tetragonal TiMnSb in P4/nmm, No. 129; r2SCAN; bulk elastic modulus 87 GPa
monoclinic La3CoZn in C2/m, No. 12; r2SCAN; bulk elastic modulus 39 GPa